Relaxed structures from a DFT study of Hf at the coincidence interface of Mo(110) with β-Si3N4(0001)

They can include metastable forms and reference structures, such as a clean host or a free molecule. Learned potentials proposed many of the starting structures, and made any amorphous part.

A periodic cell (HfMo90N64Si48), relaxed in r2SCAN with the first 43 atoms held:
203
Lattice="0 7.7175 0 -13.6428 0 0 -1.589 -1.1952 25.0863" pbc="T T T"
Mo -8.42 0.877 0.298
Mo -11.044 1.123 0.42
Mo -5.679 1.087 0.377
Mo -12.134 3.573 0.398
Mo -6.43 3.648 0.365
Mo -1.152 3.65 0.389
Mo -9.145 3.692 0.401
Mo -12.894 6.326 0.419
Mo -1.97 6.362 0.403
Mo -0.095 1.065 0.539
Mo -3.803 3.901 0.468
Mo -4.747 6.328 0.488
Mo -2.956 1.171 0.599
Mo -10.226 6.048 0.669
Mo -7.429 6.262 0.733
N -11.529 1.501 22.033
N -2.222 1.028 22.066
N -6.637 1.457 22.091
Si -14.833 2.458 22.116
N -9.056 4.964 22.099
N -4.761 5.199 22.065
N -13.46 5.405 22.12
Si -10.848 -0.092 22.189
Si -8.401 1.648 22.213
Si -4.013 3.615 22.18
N -2.261 3.849 22.215
Si -1.586 5.47 22.223
Si -7.99 6.339 22.232
N -9.079 0.025 22.329
N -4.514 -0.034 23.431
Si -12.052 2.371 23.426
N -13.751 2.521 23.428
Si -2.784 0.249 23.51
Si -5.623 1.343 23.496
Si -12.49 5.491 23.542
Si -5.175 6.053 23.508
N -11.491 -0.788 23.635
N -8.998 2.539 23.582
N -4.45 2.666 23.573
N -11.335 4.028 23.596
Si -9.538 4.213 23.588
N -6.906 6.341 23.62
N -2.11 6.243 23.74
Mo -10.155 2.354 2.57
Mo -7.412 2.397 2.592
Mo -1.974 2.441 2.648
Mo -0.171 4.971 2.593
Mo -11.984 7.512 2.633
Mo -6.502 -0.108 2.711
Mo -12.903 2.388 2.689
Mo -4.704 2.435 2.666
Mo -11.082 4.905 2.674
Mo -8.313 4.92 2.736
Mo -5.598 4.964 2.712
Mo -2.886 5.008 2.67
Mo -9.25 7.545 2.673
Mo -1.073 7.532 2.662
Mo -3.814 7.553 2.672
Mo -13.805 1.108 4.869
Mo -11.07 1.093 4.879
Mo -8.356 1.107 4.87
Mo -5.61 1.118 4.876
Mo -2.882 1.117 4.891
Mo -11.989 3.656 4.871
Mo -9.253 3.657 4.872
Mo -6.515 3.67 4.894
Mo -3.781 3.689 4.889
Mo -1.067 3.693 4.884
Mo -12.892 6.246 4.869
Mo -10.172 6.245 4.88
Mo -7.438 6.254 4.901
Mo -4.713 6.254 4.899
Mo -1.974 6.26 4.886
Mo -11.995 -0.18 7.093
Mo -9.249 -0.177 7.098
Mo -6.525 -0.173 7.12
Mo -3.783 -0.177 7.114
Mo -1.071 -0.17 7.112
Mo -12.896 2.392 7.092
Mo -10.165 2.388 7.087
Mo -7.425 2.402 7.095
Mo -4.697 2.397 7.109
Mo -1.976 2.396 7.11
Mo -13.8 4.958 7.104
Mo -11.078 4.956 7.091
Mo -8.345 4.96 7.096
Mo -5.599 4.978 7.118
Mo -2.878 4.976 7.109
Mo -11.074 1.124 9.298
Mo -8.346 1.101 9.306
Mo -5.622 1.068 9.288
Mo -11.958 3.653 9.335
Mo -9.234 3.668 9.302
Mo -6.527 3.698 9.298
Mo -3.79 3.683 9.33
Mo -1.062 3.68 9.325
Mo -10.17 6.225 9.3
Mo -7.426 6.246 9.33
Mo -12.893 6.256 9.297
Mo -1.978 6.269 9.348
Mo -13.836 1.146 9.361
Mo -2.894 1.091 9.377
Mo -4.717 6.261 9.35
Mo -12.037 -0.192 11.408
Mo -9.214 -0.193 11.404
Mo -4.748 2.469 11.382
Mo -2.857 4.968 11.43
Mo -7.435 2.398 11.481
Mo -8.373 4.877 11.521
Mo -13.626 4.963 11.451
Mo -11.035 4.955 11.47
Mo -1.074 -0.213 11.588
Mo -6.45 -0.103 11.603
Mo -3.765 -0.093 11.637
Mo -12.905 2.323 11.569
Mo -10.234 2.359 11.567
Mo -5.618 5.106 11.609
Mo -2.042 2.307 11.715
N -2.347 0.697 13.128
N -11.513 1.459 13.385
N -2.324 3.941 13.432
Si -10.943 -0.264 13.539
Si -8.592 1.571 13.541
Si -4.039 3.536 13.47
Si -1.577 5.751 13.461
Si -7.949 6.427 13.531
N -6.808 1.458 13.595
Si -14.252 3.309 13.553
N -9.196 -0.056 13.698
N -8.783 4.888 13.672
N -13.653 4.984 13.748
N -5.002 4.993 13.7
Hf -6.834 3.766 13.89
N -4.559 -0.026 14.768
Si -2.787 0.215 14.765
N -11.352 3.897 14.833
Si -5.656 1.309 14.905
Si -12.029 2.256 14.858
N -13.771 2.475 14.987
N -8.799 2.56 15.014
N -4.666 2.77 14.984
Si -9.632 4.126 14.952
Si -12.464 5.251 14.982
Si -5.235 6.104 14.961
N -6.992 6.26 15.034
N -2.092 6.358 14.983
N -11.454 6.675 15.009
N -2.303 1.05 16.262
N -11.562 1.433 16.337
Si -1.218 2.435 16.331
N -2.281 3.848 16.302
Si -10.863 -0.18 16.411
N -9.098 0.019 16.403
N -6.611 1.404 16.389
Si -8.366 1.617 16.437
Si -4.041 3.649 16.388
N -9.12 4.929 16.42
N -13.441 5.307 16.431
N -4.777 5.252 16.411
Si -1.563 5.465 16.383
Si -8.048 6.322 16.442
Si -2.798 0.199 17.739
N -4.56 0.003 17.757
Si -5.603 1.417 17.817
Si -12.108 2.278 17.768
N -13.879 2.401 17.779
N -4.544 2.822 17.828
N -11.392 3.89 17.797
Si -9.631 4.077 17.849
Si -12.439 5.311 17.85
Si -5.282 6.113 17.833
N -2.053 6.32 17.817
N -8.852 2.489 17.856
N -7.048 6.291 17.867
N -11.373 6.72 17.858
N -2.282 1.024 19.195
N -11.598 1.448 19.211
N -6.6 1.459 19.248
Si -1.225 2.439 19.22
N -2.268 3.863 19.242
Si -10.846 -0.146 19.291
N -9.085 0.029 19.318
Si -8.363 1.636 19.303
Si -4.025 3.665 19.272
N -9.106 4.918 19.273
N -13.432 5.349 19.28
N -4.797 5.252 19.253
Si -1.561 5.477 19.281
Si -8.041 6.324 19.315
Si -2.796 0.19 20.65
Si -12.102 2.322 20.63
N -13.866 2.446 20.639
N -11.361 -0.961 20.741
N -4.559 0.002 20.677
Si -5.604 1.424 20.68
N -8.865 2.486 20.73
N -4.517 2.805 20.698
N -11.385 3.933 20.713
Si -9.611 4.089 20.718
Si -12.43 5.354 20.709
Si -5.279 6.106 20.687
N -7.036 6.316 20.737
N -2.074 6.304 20.728

A periodic cell (HfMo89N64Si48), relaxed in r2SCAN with the first 43 atoms held:
202
Lattice="0 7.7175 0 -13.6428 0 0 -1.589 -1.1952 25.0863" pbc="T T T"
Mo -8.42 0.877 0.298
Mo -11.044 1.123 0.42
Mo -5.679 1.087 0.377
Mo -12.134 3.573 0.398
Mo -6.43 3.648 0.365
Mo -1.152 3.65 0.389
Mo -9.145 3.692 0.401
Mo -12.894 6.326 0.419
Mo -1.97 6.362 0.403
Mo -0.095 1.065 0.539
Mo -3.803 3.901 0.468
Mo -4.747 6.328 0.488
Mo -2.956 1.171 0.599
Mo -10.226 6.048 0.669
Mo -7.429 6.262 0.733
N -11.529 1.501 22.033
N -2.222 1.028 22.066
N -6.637 1.457 22.091
Si -14.833 2.458 22.116
N -9.056 4.964 22.099
N -4.761 5.199 22.065
N -13.46 5.405 22.12
Si -10.848 -0.092 22.189
Si -8.401 1.648 22.213
Si -4.013 3.615 22.18
N -2.261 3.849 22.215
Si -1.586 5.47 22.223
Si -7.99 6.339 22.232
N -9.079 0.025 22.329
N -4.514 -0.034 23.431
Si -12.052 2.371 23.426
N -13.751 2.521 23.428
Si -2.784 0.249 23.51
Si -5.623 1.343 23.496
Si -12.49 5.491 23.542
Si -5.175 6.053 23.508
N -11.491 -0.788 23.635
N -8.998 2.539 23.582
N -4.45 2.666 23.573
N -11.335 4.028 23.596
Si -9.538 4.213 23.588
N -6.906 6.341 23.62
N -2.11 6.243 23.74
Mo -10.161 2.355 2.575
Mo -7.414 2.398 2.6
Mo -0.179 4.973 2.603
Mo -11.991 7.513 2.642
Mo -6.505 -0.109 2.718
Mo -12.912 2.39 2.695
Mo -4.708 2.436 2.675
Mo -1.981 2.443 2.659
Mo -11.088 4.907 2.679
Mo -8.318 4.922 2.742
Mo -5.6 4.963 2.724
Mo -2.891 5.009 2.678
Mo -9.253 7.546 2.681
Mo -1.08 7.535 2.671
Mo -3.816 7.553 2.681
Mo -13.822 1.112 4.89
Mo -11.085 1.098 4.889
Mo -8.366 1.105 4.881
Mo -5.616 1.118 4.891
Mo -2.893 1.114 4.912
Mo -12.005 3.661 4.888
Mo -9.265 3.658 4.883
Mo -6.524 3.671 4.907
Mo -3.789 3.687 4.914
Mo -1.08 3.696 4.903
Mo -12.905 6.247 4.884
Mo -10.185 6.246 4.893
Mo -7.441 6.252 4.917
Mo -4.717 6.253 4.918
Mo -1.984 6.258 4.912
Mo -12.013 -0.183 7.115
Mo -9.271 -0.176 7.099
Mo -6.53 -0.178 7.14
Mo -3.792 -0.175 7.143
Mo -1.086 -0.18 7.135
Mo -12.917 2.394 7.12
Mo -10.182 2.387 7.096
Mo -7.434 2.399 7.111
Mo -4.712 2.399 7.127
Mo -2.001 2.399 7.147
Mo -13.827 4.96 7.149
Mo -11.098 4.954 7.109
Mo -8.369 4.968 7.105
Mo -5.604 4.976 7.142
Mo -2.897 4.98 7.163
Mo -5.627 1.044 9.331
Mo -11.104 1.12 9.311
Mo -8.363 1.12 9.3
Mo -9.274 3.667 9.319
Mo -6.571 3.695 9.284
Mo -12.902 6.246 9.323
Mo -10.188 6.224 9.333
Mo -7.463 6.227 9.319
Mo -2.913 1.084 9.381
Mo -13.856 1.156 9.367
Mo -11.977 3.657 9.369
Mo -3.805 3.693 9.393
Mo -1.088 3.695 9.389
Mo -2.021 6.273 9.435
Mo -4.749 6.228 9.45
Mo -9.211 -0.149 11.398
Mo -4.803 2.466 11.361
Mo -12.042 -0.138 11.466
Mo -7.442 2.42 11.476
Mo -8.368 4.836 11.549
Mo -13.603 4.968 11.509
Mo -1.032 -0.182 11.553
Mo -6.627 -0.102 11.61
Mo -10.221 2.327 11.579
Mo -12.907 2.363 11.586
Mo -11.003 5.041 11.565
Mo -5.735 5.041 11.639
Mo -2.097 2.265 11.733
Mo -2.854 4.939 11.664
Hf -3.873 -0.157 12.072
N -2.26 0.712 13.22
N -11.563 1.41 13.349
N -6.803 1.33 13.44
N -2.351 3.626 13.38
Si -4.098 3.508 13.484
N -9.113 4.977 13.529
N -4.621 5.218 13.458
Si -1.358 6.082 13.467
Si -10.907 -0.302 13.571
Si -8.542 1.593 13.575
Si -14.296 3.338 13.599
Si -8.005 6.335 13.569
N -9.176 -0.048 13.663
N -13.665 4.993 13.796
N -4.554 0.031 14.623
Si -2.768 0.278 14.838
Si -5.699 1.414 14.809
N -11.355 3.85 14.844
Si -5.23 6.102 14.841
Si -12.035 2.223 14.858
Si -9.606 4.073 14.902
N -13.772 2.465 14.993
N -8.915 2.472 15.013
N -4.626 2.793 14.97
Si -12.436 5.21 15.014
N -6.987 6.269 14.982
N -2.015 6.438 15.014
N -11.451 6.653 15.025
N -2.31 1.096 16.315
N -11.578 1.397 16.341
N -6.614 1.419 16.33
Si -1.211 2.469 16.346
N -2.267 3.883 16.292
N -4.754 5.296 16.328
Si -10.848 -0.202 16.423
N -9.087 -0.015 16.397
Si -8.376 1.601 16.41
Si -4.036 3.68 16.351
N -9.101 4.896 16.374
Si -1.539 5.487 16.389
Si -8.025 6.289 16.404
N -13.423 5.291 16.453
N -4.557 0.02 17.721
Si -2.799 0.213 17.76
Si -5.607 1.439 17.763
Si -12.1 2.267 17.766
N -13.871 2.414 17.791
N -8.851 2.469 17.843
N -4.549 2.852 17.798
N -11.377 3.876 17.798
Si -9.611 4.062 17.815
Si -5.272 6.124 17.778
N -7.036 6.28 17.84
N -2.041 6.337 17.826
Si -12.423 5.295 17.865
N -11.359 6.702 17.872
N -2.283 1.035 19.212
N -11.595 1.439 19.214
N -6.591 1.462 19.221
Si -1.222 2.448 19.225
N -2.267 3.868 19.241
N -4.787 5.269 19.22
Si -10.834 -0.153 19.294
N -9.075 0.022 19.318
Si -8.355 1.631 19.289
Si -4.028 3.675 19.25
N -9.092 4.907 19.252
N -13.427 5.344 19.289
Si -1.557 5.481 19.282
Si -8.029 6.316 19.293
Si -12.098 2.321 20.626
N -13.863 2.45 20.645
N -11.355 -0.965 20.747
N -4.559 0.004 20.673
Si -2.798 0.191 20.652
Si -5.605 1.429 20.662
N -8.858 2.482 20.725
N -4.522 2.816 20.688
N -11.378 3.932 20.714
Si -9.6 4.087 20.703
Si -12.424 5.351 20.712
Si -5.277 6.105 20.669
N -7.034 6.31 20.73
N -2.072 6.306 20.733

A periodic cell (HfMo89N64Si48), relaxed in r2SCAN with the first 43 atoms held:
202
Lattice="0 7.7175 0 -13.6428 0 0 -1.589 -1.1952 25.0863" pbc="T T T"
Mo -8.42 0.877 0.298
Mo -11.044 1.123 0.42
Mo -5.679 1.087 0.377
Mo -12.134 3.573 0.398
Mo -6.43 3.648 0.365
Mo -1.152 3.65 0.389
Mo -9.145 3.692 0.401
Mo -12.894 6.326 0.419
Mo -1.97 6.362 0.403
Mo -0.095 1.065 0.539
Mo -3.803 3.901 0.468
Mo -4.747 6.328 0.488
Mo -2.956 1.171 0.599
Mo -10.226 6.048 0.669
Mo -7.429 6.262 0.733
N -11.529 1.501 22.033
N -2.222 1.028 22.066
N -6.637 1.457 22.091
Si -14.833 2.458 22.116
N -9.056 4.964 22.099
N -4.761 5.199 22.065
N -13.46 5.405 22.12
Si -10.848 -0.092 22.189
Si -8.401 1.648 22.213
Si -4.013 3.615 22.18
N -2.261 3.849 22.215
Si -1.586 5.47 22.223
Si -7.99 6.339 22.232
N -9.079 0.025 22.329
N -4.514 -0.034 23.431
Si -12.052 2.371 23.426
N -13.751 2.521 23.428
Si -2.784 0.249 23.51
Si -5.623 1.343 23.496
Si -12.49 5.491 23.542
Si -5.175 6.053 23.508
N -11.491 -0.788 23.635
N -8.998 2.539 23.582
N -4.45 2.666 23.573
N -11.335 4.028 23.596
Si -9.538 4.213 23.588
N -6.906 6.341 23.62
N -2.11 6.243 23.74
Mo -10.157 2.352 2.576
Mo -7.413 2.396 2.603
Mo -0.168 4.971 2.602
Mo -11.983 7.51 2.643
Mo -6.5 -0.11 2.715
Mo -12.902 2.386 2.7
Mo -4.704 2.435 2.672
Mo -1.972 2.442 2.654
Mo -11.079 4.905 2.684
Mo -8.313 4.919 2.744
Mo -5.596 4.963 2.724
Mo -2.881 5.007 2.677
Mo -9.25 7.542 2.683
Mo -1.07 7.532 2.67
Mo -3.809 7.552 2.678
Mo -13.805 1.105 4.884
Mo -11.069 1.089 4.902
Mo -8.355 1.103 4.877
Mo -5.608 1.113 4.886
Mo -2.879 1.11 4.903
Mo -11.988 3.655 4.896
Mo -9.254 3.654 4.889
Mo -6.516 3.667 4.906
Mo -3.781 3.685 4.903
Mo -1.062 3.689 4.906
Mo -12.89 6.24 4.889
Mo -10.173 6.241 4.901
Mo -7.439 6.248 4.921
Mo -4.707 6.248 4.91
Mo -1.972 6.254 4.904
Mo -11.994 -0.186 7.12
Mo -9.253 -0.194 7.127
Mo -6.519 -0.187 7.133
Mo -3.785 -0.177 7.129
Mo -1.063 -0.183 7.137
Mo -12.891 2.392 7.127
Mo -10.157 2.375 7.111
Mo -7.428 2.393 7.116
Mo -4.689 2.393 7.113
Mo -1.977 2.399 7.128
Mo -11.076 4.947 7.126
Mo -13.804 4.961 7.139
Mo -8.347 4.951 7.109
Mo -5.597 4.966 7.135
Mo -2.879 4.977 7.143
Mo -5.624 1.042 9.307
Mo -11.086 1.096 9.32
Mo -8.318 1.103 9.319
Mo -6.528 3.677 9.277
Mo -10.151 6.224 9.328
Mo -7.418 6.218 9.347
Mo -13.841 1.141 9.354
Mo -2.9 1.077 9.358
Mo -11.966 3.635 9.378
Mo -9.27 3.666 9.371
Mo -3.788 3.689 9.371
Mo -1.086 3.678 9.365
Mo -12.868 6.213 9.364
Mo -4.725 6.23 9.414
Mo -2.009 6.263 9.396
Mo -9.191 -0.172 11.393
Mo -4.746 2.429 11.358
Mo -12.041 -0.158 11.479
Mo -1.05 -0.174 11.54
Mo -7.381 2.394 11.502
Mo -8.223 4.838 11.546
Mo -13.725 4.965 11.473
Mo -6.473 -0.091 11.626
Mo -10.147 2.243 11.58
Mo -12.894 2.371 11.56
Mo -3.789 -0.073 11.722
Mo -2.093 2.264 11.726
Mo -5.655 5.016 11.655
Mo -2.851 4.991 11.651
Hf -10.943 4.922 11.943
N -2.36 0.668 13.137
N -11.558 1.416 13.348
N -2.368 3.646 13.365
N -6.791 1.327 13.458
Si -4.111 3.51 13.499
N -9.189 5.022 13.531
N -4.675 5.177 13.506
Si -1.351 6.123 13.472
Si -10.902 -0.267 13.589
Si -8.523 1.605 13.59
Si -14.307 3.364 13.579
Si -8.024 6.343 13.571
N -9.168 -0.025 13.674
N -13.67 5.018 13.791
N -4.606 0.01 14.729
Si -2.85 0.255 14.806
Si -5.704 1.395 14.837
Si -12.05 2.237 14.838
N -11.366 3.884 14.766
Si -9.603 4.09 14.913
Si -5.258 6.093 14.862
N -13.785 2.478 14.971
N -8.909 2.496 15.021
N -4.617 2.764 14.976
Si -12.458 5.243 15.021
N -7.019 6.259 14.986
N -2.045 6.438 15.002
N -11.466 6.68 15.038
N -2.327 1.087 16.281
N -11.585 1.428 16.329
N -6.631 1.428 16.349
Si -1.23 2.46 16.326
N -2.281 3.881 16.284
N -4.78 5.276 16.343
Si -10.861 -0.177 16.43
N -9.102 0.004 16.406
Si -8.384 1.618 16.423
Si -4.049 3.668 16.355
N -9.123 4.913 16.385
Si -1.564 5.488 16.38
Si -8.043 6.305 16.411
N -13.441 5.304 16.452
N -4.568 0.016 17.739
Si -2.811 0.215 17.745
Si -5.616 1.434 17.774
Si -12.117 2.28 17.759
N -13.887 2.413 17.776
N -4.552 2.842 17.805
N -11.393 3.892 17.781
Si -9.626 4.073 17.824
Si -5.284 6.12 17.785
N -7.05 6.286 17.844
N -2.055 6.337 17.82
N -8.865 2.482 17.853
Si -12.438 5.312 17.863
N -11.376 6.721 17.872
N -2.288 1.033 19.202
N -11.603 1.451 19.208
N -6.6 1.465 19.229
Si -1.23 2.448 19.218
N -2.274 3.869 19.238
N -4.797 5.264 19.225
Si -10.844 -0.141 19.295
N -9.084 0.03 19.321
Si -8.362 1.638 19.294
Si -4.034 3.672 19.252
N -9.106 4.916 19.258
N -13.436 5.35 19.288
Si -1.567 5.483 19.278
Si -8.038 6.323 19.297
Si -2.801 0.192 20.649
Si -12.103 2.324 20.626
N -13.868 2.45 20.64
N -11.361 -0.959 20.745
N -4.562 0.004 20.676
Si -5.607 1.428 20.665
N -8.863 2.486 20.73
N -4.522 2.813 20.691
N -11.384 3.935 20.711
Si -9.606 4.09 20.707
Si -12.429 5.356 20.71
Si -5.279 6.105 20.671
N -7.038 6.313 20.731
N -2.076 6.307 20.732

A periodic cell (HfMo89N64Si48), relaxed in r2SCAN with the first 43 atoms held:
202
Lattice="0 7.7175 0 -13.6428 0 0 -1.589 -1.1952 25.0863" pbc="T T T"
Mo -8.42 0.877 0.298
Mo -11.044 1.123 0.42
Mo -5.679 1.087 0.377
Mo -12.134 3.573 0.398
Mo -6.43 3.648 0.365
Mo -1.152 3.65 0.389
Mo -9.145 3.692 0.401
Mo -12.894 6.326 0.419
Mo -1.97 6.362 0.403
Mo -0.095 1.065 0.539
Mo -3.803 3.901 0.468
Mo -4.747 6.328 0.488
Mo -2.956 1.171 0.599
Mo -10.226 6.048 0.669
Mo -7.429 6.262 0.733
N -11.529 1.501 22.033
N -2.222 1.028 22.066
N -6.637 1.457 22.091
Si -14.833 2.458 22.116
N -9.056 4.964 22.099
N -4.761 5.199 22.065
N -13.46 5.405 22.12
Si -10.848 -0.092 22.189
Si -8.401 1.648 22.213
Si -4.013 3.615 22.18
N -2.261 3.849 22.215
Si -1.586 5.47 22.223
Si -7.99 6.339 22.232
N -9.079 0.025 22.329
N -4.514 -0.034 23.431
Si -12.052 2.371 23.426
N -13.751 2.521 23.428
Si -2.784 0.249 23.51
Si -5.623 1.343 23.496
Si -12.49 5.491 23.542
Si -5.175 6.053 23.508
N -11.491 -0.788 23.635
N -8.998 2.539 23.582
N -4.45 2.666 23.573
N -11.335 4.028 23.596
Si -9.538 4.213 23.588
N -6.906 6.341 23.62
N -2.11 6.243 23.74
Mo -10.156 2.354 2.572
Mo -7.412 2.398 2.601
Mo -0.173 4.971 2.599
Mo -11.985 7.512 2.638
Mo -6.502 -0.108 2.715
Mo -12.905 2.389 2.692
Mo -4.706 2.437 2.668
Mo -1.976 2.441 2.655
Mo -11.081 4.907 2.681
Mo -8.313 4.921 2.74
Mo -5.597 4.964 2.72
Mo -2.886 5.008 2.672
Mo -9.25 7.545 2.68
Mo -1.073 7.534 2.665
Mo -3.813 7.554 2.677
Mo -13.806 1.112 4.879
Mo -11.073 1.096 4.888
Mo -8.359 1.107 4.875
Mo -5.609 1.116 4.891
Mo -2.882 1.115 4.897
Mo -11.993 3.659 4.882
Mo -9.254 3.66 4.885
Mo -6.516 3.673 4.906
Mo -3.783 3.689 4.902
Mo -1.068 3.695 4.892
Mo -12.893 6.247 4.879
Mo -10.176 6.246 4.888
Mo -7.437 6.253 4.912
Mo -4.711 6.252 4.911
Mo -1.978 6.26 4.903
Mo -11.995 -0.181 7.106
Mo -9.25 -0.175 7.107
Mo -6.53 -0.169 7.124
Mo -3.789 -0.181 7.139
Mo -1.072 -0.179 7.12
Mo -12.9 2.395 7.108
Mo -10.167 2.388 7.097
Mo -7.423 2.408 7.114
Mo -4.692 2.401 7.116
Mo -1.982 2.399 7.123
Mo -13.808 4.962 7.129
Mo -11.084 4.958 7.108
Mo -8.36 4.969 7.101
Mo -5.598 4.977 7.13
Mo -2.878 4.973 7.135
Mo -11.087 1.117 9.31
Mo -8.345 1.11 9.313
Mo -5.634 1.059 9.296
Mo -2.883 1.093 9.349
Mo -9.262 3.668 9.316
Mo -6.551 3.684 9.283
Mo -10.174 6.225 9.325
Mo -12.895 6.252 9.318
Mo -13.831 1.159 9.352
Mo -11.966 3.658 9.358
Mo -3.788 3.693 9.379
Mo -1.073 3.693 9.359
Mo -7.423 6.226 9.352
Mo -4.71 6.272 9.367
Mo -1.997 6.268 9.392
Mo -9.214 -0.155 11.406
Mo -4.721 2.372 11.381
Mo -12.031 -0.158 11.457
Mo -1.044 -0.177 11.534
Mo -7.412 2.42 11.48
Mo -13.632 4.966 11.479
Mo -11.016 5.019 11.536
Mo -6.52 -0.039 11.614
Mo -10.222 2.32 11.575
Mo -12.899 2.358 11.583
Mo -8.439 4.841 11.567
Mo -2.795 4.969 11.645
Mo -3.793 -0.054 11.703
Mo -2.05 2.275 11.712
Hf -5.659 4.997 11.762
N -2.357 0.66 13.123
N -11.549 1.42 13.353
N -2.345 3.634 13.354
N -6.79 1.335 13.463
Si -4.082 3.508 13.525
Si -1.326 6.118 13.471
Si -10.902 -0.289 13.571
Si -8.526 1.597 13.58
Si -14.291 3.354 13.594
N -9.086 4.977 13.558
N -4.637 5.181 13.583
Si -7.994 6.341 13.588
N -9.165 -0.044 13.658
N -13.651 5.005 13.784
N -4.59 0.019 14.746
Si -2.836 0.256 14.802
Si -5.697 1.398 14.847
N -11.353 3.856 14.846
Si -12.034 2.23 14.859
Si -9.603 4.074 14.918
Si -5.232 6.105 14.909
N -13.774 2.469 14.981
N -8.918 2.472 15.018
N -4.598 2.758 14.994
Si -12.431 5.217 15.011
N -6.993 6.277 15.011
N -2.022 6.442 14.998
N -11.447 6.66 15.022
N -2.317 1.085 16.283
N -11.584 1.401 16.34
Si -1.221 2.458 16.332
N -2.269 3.882 16.285
Si -10.853 -0.197 16.425
N -9.095 -0.011 16.405
N -6.627 1.431 16.354
Si -8.383 1.606 16.421
Si -4.037 3.668 16.371
N -9.108 4.898 16.39
N -13.426 5.298 16.445
N -4.766 5.276 16.378
Si -1.545 5.49 16.379
Si -8.033 6.293 16.421
N -4.563 0.016 17.749
Si -2.805 0.214 17.745
Si -5.612 1.434 17.78
Si -12.109 2.268 17.765
N -13.88 2.41 17.782
N -4.545 2.839 17.816
N -11.387 3.878 17.801
Si -9.621 4.064 17.826
Si -5.279 6.12 17.806
N -2.045 6.337 17.819
N -8.864 2.47 17.853
Si -12.431 5.299 17.861
N -7.044 6.283 17.857
N -11.366 6.705 17.871
N -2.284 1.033 19.203
N -11.603 1.44 19.213
N -6.598 1.464 19.233
Si -1.226 2.446 19.22
N -2.27 3.869 19.241
N -4.791 5.263 19.24
Si -10.841 -0.151 19.294
N -9.082 0.024 19.325
Si -8.362 1.633 19.295
Si -4.029 3.671 19.26
N -9.101 4.909 19.26
N -13.432 5.346 19.287
Si -1.562 5.483 19.277
Si -8.037 6.318 19.303
Si -2.799 0.192 20.648
Si -12.102 2.321 20.625
N -13.866 2.449 20.643
N -11.359 -0.964 20.748
N -4.561 0.004 20.681
Si -5.606 1.428 20.666
N -8.863 2.483 20.731
N -4.52 2.811 20.695
N -11.383 3.932 20.717
Si -9.606 4.087 20.708
Si -12.428 5.352 20.709
Si -5.279 6.107 20.677
N -7.037 6.312 20.736
N -2.073 6.306 20.732
